Relaxed structures from a DFT study of S on O's site next to Sn on Si's site in SiO2 (P3221)

They can include metastable forms and reference structures, such as a clean host or a free molecule. Learned potentials proposed many of the starting structures, and made any amorphous part.

A periodic cell (O95SSi47Sn, charge +1, net moment 1 μB), relaxed in r2SCAN:
144
Lattice="-12.2978 4.2601 0 -2.4596 -12.7802 0 7.3787 4.2601 10.8319" pbc="T T T"
Si -6.007 -1.978 0.068
Si -1.159 -1.984 0.089
Si -11 -1.942 0.096
O -2.146 -6.247 0.461
O -4.597 -10.295 0.593
O -12.012 -6.004 0.619
O -7.097 -6.035 0.648
O -7.003 2.525 0.643
O -11.97 2.685 0.578
O -4.525 -1.786 0.697
O -9.531 -1.714 0.721
O -9.56 -6.837 1.118
O -4.624 -6.788 1.144
O -4.58 1.741 1.127
O -9.475 1.869 1.115
O -2.163 -11.05 1.161
O -7.031 -2.424 1.238
O -12.004 -2.422 1.284
O -2.028 -2.536 1.374
Si -1.259 -6.707 1.725
Si -10.951 2.086 1.683
Si -3.634 -10.821 1.782
Si -11.013 -6.562 1.757
Si -6.075 -6.526 1.8
Si -6.021 1.99 1.811
Si -8.506 -2.225 1.857
Si -3.558 -2.244 1.911
O -11.513 0.617 2.08
O -1.705 -8.123 2.347
O -11.595 -7.925 2.39
O -1.716 0.581 2.422
O -6.578 -7.903 2.465
O -9.015 -3.633 2.464
O -4.057 -3.649 2.515
O -6.564 0.611 2.468
O -1.537 -5.656 2.938
O -10.889 -5.453 2.927
O -5.988 -5.385 2.942
O -3.615 -9.748 2.99
O 1.373 -1.224 2.995
O -8.468 -1.119 3.046
O -5.947 3.087 2.994
O -3.551 -1.112 3.064
Sn -0.559 -4.096 3.377
Si -2.639 -8.616 3.585
Si -7.516 -8.511 3.63
Si -9.96 -4.32 3.571
Si -5.04 -4.283 3.632
Si -10.011 4.237 3.597
Si -7.479 0.01 3.658
Si -2.647 0.095 3.652
O -8.491 -7.371 4.224
O -3.539 -7.431 4.206
O -10.962 -3.186 4.201
O -3.596 1.267 4.221
O -5.953 -3.118 4.272
O 1.326 1.084 4.263
O -8.402 1.162 4.318
O -1.558 -2.836 4.379
O -9.014 3.676 4.737
O -1.703 -9.192 4.769
O -9.07 -4.896 4.786
O -4.136 -4.94 4.794
O -6.586 -0.642 4.834
O -1.714 -0.35 4.909
O -4.147 3.725 4.851
S 1.291 -4.451 4.951
Si -8.535 -6.286 5.419
Si -3.614 -6.341 5.393
Si -5.986 -2.01 5.444
Si 1.271 2.208 5.425
Si -8.49 2.33 5.442
Si 1.448 -6.539 5.507
Si -1.242 -1.752 5.545
Si -3.623 2.323 5.453
O -2.14 -6.089 6.026
O -4.517 -1.701 6.032
O 0.313 -1.706 5.993
O 2.743 2.466 6.037
O -7.072 -6.047 6.055
O -9.378 -2.231 6.093
O -2.161 2.538 6.1
O -7.047 2.579 6.1
O -4.611 -6.847 6.56
O 0.315 -6.799 6.587
O 2.772 -2.38 6.604
O 0.279 1.721 6.607
O -4.61 1.787 6.618
O -7.082 5.994 6.58
O -6.882 -2.586 6.669
O -2.082 -2.219 6.834
Si -1.164 -6.554 7.222
Si -6.057 -6.541 7.216
Si 1.29 -2.176 7.209
Si 3.754 1.993 7.207
Si -8.345 -2.469 7.319
Si -3.622 -2.141 7.307
Si -6.066 2.033 7.266
Si -1.173 1.999 7.262
O -4.11 -3.573 7.847
O 0.771 -3.599 7.795
O -1.632 -7.94 7.873
O -6.623 0.643 7.867
O -1.751 0.642 7.915
O 3.223 0.63 7.882
O -4.159 4.902 7.917
O -8.814 -3.808 8.073
O 3.86 -5.471 8.315
O -5.93 -5.397 8.348
O -1.065 -5.391 8.331
O 3.83 3.154 8.33
O 1.301 -1.085 8.392
O -1.044 3.098 8.444
O -3.705 -1.046 8.49
O -6.006 3.13 8.451
Si -5.027 -4.235 8.999
Si -0.14 -4.24 8.986
Si -7.565 -0.034 8.991
Si 2.296 0.01 9.048
Si 2.309 -8.557 9.079
Si -2.675 0.041 9.101
Si -0.095 4.242 9.062
Si -5.079 4.283 9.088
O 1.39 -7.328 9.575
O 3.688 -3.217 9.587
O -1.075 -3.102 9.626
O -6.004 -3.135 9.663
O -1.01 5.422 9.665
O 1.404 1.148 9.752
O -3.572 1.188 9.783
O -6.022 5.415 9.763
O 0.797 -4.86 10.146
O -4.036 -4.828 10.13
O 3.248 -0.678 10.156
O -6.646 -0.636 10.177
O -1.716 -0.625 10.219
O 0.866 3.661 10.228
O -4.132 3.685 10.251
O 5.482 3.587 10.375
Si 1.319 -6.25 10.784
Si 3.715 -2.098 10.753
Si -6.094 -2.009 10.821
Si -1.17 -2.016 10.82
Si -1.065 6.577 10.791

A periodic cell (O95SSi47Sn, charge -1, net moment 1 μB), relaxed in r2SCAN:
144
Lattice="-12.2978 4.2601 0 -2.4596 -12.7802 0 7.3787 4.2601 10.8319" pbc="T T T"
Si -13.416 -6.288 0.002
Si -8.572 -6.304 0.055
Si -3.606 -6.314 0.05
Si -8.618 2.206 0.14
O -11.944 2.827 0.486
O -4.622 -10.273 0.646
O -4.614 -1.684 0.589
O -11.964 -6.065 0.652
O -7.097 -6.054 0.658
O -2.177 -6.028 0.728
O -9.526 -1.826 0.653
O -7.106 2.411 0.661
O -12.006 -2.48 1.129
O -7.045 -2.521 1.106
O -2.13 -2.332 1.108
O -2.153 -11.014 1.155
O -9.553 -6.846 1.224
O -4.629 -6.837 1.183
O -4.617 1.766 1.173
O -9.589 2.013 1.407
Si -11.146 2.21 1.746
Si -3.607 -10.76 1.804
Si -6.078 -6.538 1.813
Si -8.494 -2.329 1.799
Si -3.6 -2.171 1.751
Si -6.075 1.966 1.829
Si -11.013 -6.552 1.863
Si -1.116 -6.505 1.861
O 0.35 -3.413 2.013
O -8.94 -3.752 2.409
O -4.124 -3.571 2.371
O -11.636 -7.893 2.522
O -6.601 -7.908 2.476
O -1.599 -7.902 2.508
O -6.543 0.577 2.492
O -1.667 0.65 2.478
O -3.529 -9.625 2.95
O -5.971 -5.377 2.926
O -3.566 -1.083 2.947
O -10.926 -5.403 2.974
O -1.026 -5.379 3.017
O -8.386 -1.204 2.952
O 1.128 -1.074 3.031
O -6.026 3.113 2.97
Si -0.165 -4.055 3.408
Si -5.038 -4.216 3.542
Si -7.569 -8.508 3.618
Si -2.575 -8.519 3.635
Si -10.012 -4.192 3.566
Si -7.492 -0.06 3.645
Si -2.629 0.04 3.626
Si 2.17 -0.013 3.668
O -10.899 -2.952 3.966
O -3.507 -7.356 4.246
O -8.51 -7.337 4.199
O 1.167 -4.288 4.244
O -5.989 -3.111 4.228
O -1.181 -3.048 4.187
O -3.569 1.196 4.246
O -8.406 1.107 4.266
O 1.229 1.098 4.352
O -4.079 -4.83 4.683
O -1.709 -9.186 4.819
O -9.167 -4.843 4.802
O -6.552 -0.648 4.823
O -1.739 -0.582 4.823
O -9.176 3.56 4.774
O -4.191 3.675 4.81
Si -8.599 -6.228 5.378
Si -3.622 -6.208 5.377
Si -6.016 -2.037 5.439
Si -1.179 -1.986 5.401
Si -8.585 2.206 5.422
Si -3.662 2.285 5.436
Sn 1.193 -5.892 5.474
Si 1.244 2.225 5.505
O -7.14 -5.976 6.014
O -4.524 -1.799 6.013
O 0.287 -1.746 6.038
O -9.174 -1.627 5.959
O -2.21 -5.936 6.1
O 2.738 2.286 6.093
O -7.152 2.532 6.098
O -2.212 2.491 6.116
O -4.698 -6.701 6.472
O 2.719 -2.576 6.588
O -2.112 -2.525 6.612
O -4.679 1.772 6.577
O -7.071 5.945 6.55
O -6.898 -2.576 6.685
O 0.245 1.831 6.716
S 0.197 -7.704 6.881
Si -6.133 -6.497 7.158
Si -8.415 -2.268 7.197
Si -3.589 -2.32 7.222
Si 1.261 -2.283 7.21
Si 3.791 1.881 7.245
Si -6.128 2.027 7.239
Si -1.252 1.949 7.3
Si -1.44 -6.589 7.375
O -4.124 -3.711 7.835
O -9.088 -3.632 7.761
O -1.729 0.507 7.849
O -4.159 4.883 7.802
O 0.699 -3.648 7.861
O 3.329 0.484 7.905
O -6.616 0.63 7.875
O -2.451 -7.667 8.012
O -6.051 -5.409 8.349
O -1.187 -5.401 8.446
O -3.581 -1.232 8.421
O 1.36 -1.176 8.386
O 3.91 2.981 8.423
O -6.03 3.146 8.403
O 3.922 -5.498 8.463
O -1.314 2.957 8.566
Si 2.287 -8.506 8.936
Si -5.065 -4.319 9.005
Si -0.205 -4.283 9.043
Si -2.65 -0.076 9.05
Si 2.328 -0.067 9.044
Si -5.044 4.273 9.013
Si -7.49 -0.039 9.057
Si -0.477 4.178 9.206
O 1.425 1.126 9.636
O 1.369 -7.415 9.693
O -5.95 -3.16 9.688
O 3.865 -3.171 9.721
O -1.127 -3.145 9.711
O -3.569 1.091 9.667
O -5.92 5.437 9.702
O -4.112 -5.018 10.109
O -4.075 3.611 10.119
O 0.755 3.613 10.09
O 5.743 3.731 10.08
O -1.412 5.103 10.128
O 0.774 -4.901 10.172
O -1.726 -0.667 10.238
O 3.212 -0.687 10.241
O -6.505 -0.624 10.196
Si 1.304 -6.278 10.827
Si -3.599 2.236 10.812
Si 1.319 2.265 10.777
Si 6.27 2.389 10.766
